Formula	Space group	Case	Theory	Remark	Result
the reaction TiCpCl* → TiCl* + (Cp)* on Si/Ti-terminated C54-TiSi2(131) (axes a < b < c)	-	-	optB88-vdW//rev-vdW-DF2	this method puts whole depositions too far uphill	reaction energy (each species adsorbed separately) 0.83 eV
aqueous oxidation of the Si-H bond of Si(CH3)3-H (a cluster model of hydrogen-rich SiC or SiCO) by HO2⁻	-	3 extra explicit H2O, [etchant] = 1 M, multistep oxidation pathway	PBE0-D3(BJ)/SMD//B3LYP-D4	this method missed its lab check	Gibbs energy of the product complex relative to the separated reactants (25 °C) -421.8 kJ/mol
rutile stannic oxide	P4$_2$/mnm, No. 136	Al–Sb complex (Al$_\text{Sn}$–Sb$_\text{Sn}$), charge +1, spin 1/2, about C1 symmetry, nucleus: Sn with 6 O at 2.06 to 2.11 Å, 3.67 Å from the atom with the most spin	PBEsol on HSE06 geometries	the isotropic part lacks core polarization	isotropic ¹¹⁹Sn hyperfine coupling a 35.5 MHz; axial ¹¹⁹Sn hyperfine coupling b (A∥ = a + 2b) -0.35 MHz
β-Si3N4(0001) with 6.0 F and 6.0 NH per nm²	-	one impact of a neutral 25 eV Ar atom, incident along the normal, aimed at a point 0.1 Å from the highest Si atom, on a line that passes 0.93 Å from F 1.1 Å above the top and 0.10 Å from Si 0.1 Å below the top, slab at 0 K, depths below the host's highest atom, negative above it	r²SCAN molecular dynamics	one trajectory, not a mean	depth of the projectile (at 1.2 fs) -4.24 Å; depth of the projectile (at 7.1 fs) -3.59 Å; depth of the projectile (at 13.1 fs) -2.95 Å; depth of the projectile (at 19.5 fs) -2.31 Å; depth of the projectile (at 21 fs) -2.18 Å; depth of the projectile (at 28.2 fs) -1.69 Å
Ruddlesden-Popper Ba4Ti3O10	-	(001) film at 0% biaxial strain, space group Fmm2, the ideal Ruddlesden-Popper cell's axes a ≤ b, single domain at 0 K and fixed strain	r²SCAN+rVV10 with PBEsol's Born charges and ε∞	this method missed its lab check; the cell is polar, so this may be a frozen ferroelectric's response	lowest principal static permittivity 37.6; middle principal static permittivity 38.0; highest principal static permittivity 61.6
bare (100)-oriented MgO surface	-	ordered monolayer of the thiol C18H38S (R-SH → RS* + H*, R = octadecyl, H* on a surface anion), grafting density 3.25 molecules/nm², 2 per simulation cell	r²SCAN+rVV10 on rev-vdW-DF2 geometries	this kind of calculation missed its lab check; such changes were mostly too negative; protons moved, so the layer isn't quite the equation's product	change in work function on coating (the step in the vacuum level, with no band bending) 0.62 eV
Zn2SnO4 (P4122) with F on 6.25% of the O sites (3.1×10²¹ cm⁻³)	-	periodic array of neutral dopants, site beside 3 Zn and 1 Sn, at the undoped r2SCAN lattice, site symmetry 1, no spin-orbit coupling	HSE06 on r²SCAN geometries	not checked against measurements; another form is close in energy, and other methods may prefer it	shift on doping of the lowest level into which the valence band edge splits -0.046 eV; spectral weight of the lowest level into which the valence band edge splits 44 %; shift on doping of the second-lowest level into which the valence band edge splits 0.052 eV; spectral weight of the second-lowest level into which the valence band edge splits 30 %
amorphous In-Ga oxide (In:Ga = 2:1)	-	random O atom, defect-free	r²SCAN with a full core hole	such values missed their lab check; a learned potential made the glass	centroid of the O K-edge absorption (over 528 to 548 eV, with 1 eV broadening, calibrated to ZnO's measured peak, highest of 64 sites) 538.95 eV; scatter (1σ) of the centroid of the O K-edge absorption (over 64 sites) 0.26 eV; centroid of the O K-edge absorption (over 528 to 548 eV, with 1 eV broadening, calibrated to ZnO's measured peak, mean over the 10 sites where it's bonded to 2 In and 1 Ga) 538.45 eV; centroid of the O K-edge absorption (over 528 to 548 eV, with 1 eV broadening, calibrated to ZnO's measured peak, mean over the 10 sites where it's bonded to 2 In and 2 Ga) 538.56 eV; centroid of the O K-edge absorption (over 528 to 548 eV, with 1 eV broadening, calibrated to ZnO's measured peak, mean over the 7 sites where it's bonded to 3 In) 538.28 eV; centroid of the O K-edge absorption (over 528 to 548 eV, with 1 eV broadening, calibrated to ZnO's measured peak, mean over the 18 sites where it's bonded to 3 In and 1 Ga) 538.39 eV
substitutional Co on Si sites at the (101) twin boundary of MnP-type NiSi	-	one solute per 1.01 nm² of boundary area	GGA-PBEsol	not checked against measurements; the fracture surfaces are metastable	Rice-Wang change in the work of separation per solute atom (negative if embrittling) (solute left where the cleavage finds it) -0.41 eV
amorphous In-Ga-Zn-O (In:Ga:Zn = 10:1:1)	-	O atom (bonded to 2 In and 1 Zn; to 3 In and 1 Zn without the defect; 3.34 Å from the defect) at an O vacancy (charge +2; the missing O was bonded to 2 In and 1 Zn; nearest metals In at 2.4 Å, Zn at 2.5 Å, In at 2.6 Å, In at 3.3 Å and In at 3.6 Å)	LAK on r²SCAN geometries	such values missed their lab check; a learned potential made the glass; the structure isn't a minimum in HSE06; includes a lasting rearrangement of the glass	quadrupole coupling C_Q of ¹⁷O 3.46 MHz
amorphous InGaZnO4 (cooled at 3 K/ps)	-	O atom (bonded to 2 In, 1 Ga and 1 Zn; to 1 In, 1 Ga and 1 Zn without the defect; 3.95 Å from the defect) at an O vacancy (charge +2; the missing O was bonded to 2 In and 1 Ga; nearest metals Ga at 2.3 Å, In at 2.5 Å, Zn at 2.6 Å, In at 2.9 Å and Zn at 3.2 Å)	r²SCAN	not checked against measurements; a learned potential made the glass; includes a lasting rearrangement of the glass; without the cell's charged background, about 0.2 eV higher per unit of positive charge; with the core hole its sign may differ	initial-state O 1s binding-energy shift (relative to its element's mean in the defect-free film) 0.18 eV; initial-state O 1s binding-energy shift (relative to the same atom without the defect) 0.36 eV
GaN (wurtzite), Ca content 4.17% and Ge content 4.17% of cation sites	-	stress-free, one Ga$_{44}$Ca$_2$Ge$_2$N$_{48}$ SQS, most favourable unconstrained ferroelectric reversal path identified in a cell of 48 f.u.	HSE06 on r²SCAN+rVV10 geometries	not checked against measurements	switching barrier 101.7 meV per formula unit